transition-state theory on optB88-vdW//r2SCAN+rVV10 run on clean Ru(0001) surface, reaction Ru(EtCp)2 → C14H17Ru* + H* (by C-H scission; Ru(EtCp)2 = bis(ethylcyclopentadienyl)ruthenium) at a full inhibitor layer of pentanenitrile (bound by BuCN → C5H8N* + ½ H2; 2.5 per nm²), less one molecule per cell,, 1.57 nm² cell, gas at 10 Pa (remark: not checked against measurements; with estimated vibrations) finished: Arrhenius Ea of the reaction from the adsorbed state at 250 °C = 0.93 eV, log10 of the forward rate constant from the adsorbed state (s⁻¹) at 250 °C = 4.1, log10 of the reverse rate constant in s⁻¹ at 250 °C = 6.3, log10 of the reaction probability at 250 °C = -1.7
transition-state theory on HSE06-D3(BJ)//r2SCAN+rVV10 run on SiOCH model surface of methylated a-SiO2 (2.8 Si-CH3/nm², 1.4 OH/nm²), reaction O-H* + GeH4 → O-GeH3* + H2, 1.45 nm² cell, gas at 10 Pa (remark: r2SCAN+rVV10 missed its lab check on sticking probabilities; one patch of a glass that a learned potential made; the slab may have a lower form) finished: Arrhenius Ea of the reaction from the adsorbed state at 250 °C = 2.01 eV, log10 of the forward rate constant from the adsorbed state (s⁻¹) at 250 °C = -8.0, log10 of the reverse rate constant in s⁻¹ at 250 °C = -9.5, log10 of the reaction probability at 250 °C = -19.0
transition-state theory on HSE06-D3(BJ)//r2SCAN+rVV10 run on amorphous HfO2 with 6.7 OH/nm², reaction O-H* + Hf(NMe2)4 → O-Hf(NMe2)3* + HNMe2 (Hf(NMe2)4 = tetrakis(dimethylamido)hafnium) at a full inhibitor layer of trimethoxy(propyl)silane (bound by Si(nPr)(OMe)3 + H* → SiC5H13O2* + CH4O; 2.5 per nm²), less one molecule per cell,, 1.19 nm² cell, gas at 10 Pa (remark: not checked against measurements; from a constrained structure, not a true saddle; one patch of a glass that a learned potential made; the top may be a constrained point on the way into the layer; with estimated vibrations) finished: Arrhenius Ea of the reaction from the adsorbed state at 250 °C = 0.89 eV, log10 of the forward rate constant from the adsorbed state (s⁻¹) at 250 °C = -1.1, log10 of the reverse rate constant in s⁻¹ at 250 °C = 7.3, log10 of the reaction probability at 250 °C = -11.5
transition-state theory on rev-vdW-DF2//r2SCAN+rVV10 run on amorphous Al2O3 with 7.2 OH/nm², reaction O-H* + MoCl5 → O-MoCl4* + HCl at a full inhibitor layer of pyrrole (bound by pyrrole + OH* → C4H4N* + H2O; 2.7 per nm²), 1.11 nm² cell, gas at 10 Pa (remark: not checked against measurements; from a constrained structure, not a true saddle; one patch of a glass that a learned potential made; the slab has a lower form; the true top may be higher; with estimated vibrations) finished: Arrhenius Ea of the reaction from the adsorbed state at 400 °C = 0.40 eV, log10 of the forward rate constant from the adsorbed state (s⁻¹) at 400 °C = 10.2, log10 of the reaction probability at 400 °C = -0.7
transition-state theory on ωB97M-V//r2SCAN+rVV10 run on amorphous Si3N4 with 4.3 NH2 and 4.3 NH per nm², carrying the product of Ru(tmm)(CO)3 → Ru(tmm)(CO)2* + CO, reaction Ru(tmm)(CO)2* + H2 → Ru(tmm)(CO)2(H2) (which leaves the surface), 1.16 nm² cell, gas at 10 Pa (remark: not checked against measurements; a higher saddle may lie on the way; its edge-sharing tetrahedra may be unusually reactive; one patch of a glass that a learned potential made; the slab has a lower form) finished: Arrhenius Ea of the reaction from the adsorbed state at 250 °C = 1.00 eV, log10 of the forward rate constant from the adsorbed state (s⁻¹) at 250 °C = 3.1, log10 of the reverse rate constant in s⁻¹ at 250 °C = 6.2, log10 of the reaction probability at 250 °C = -9.8